CaF2 (space group P42/mnm)
functional: MS-PBEl
energy relative to the fluorite structure: 40.21 meV/atom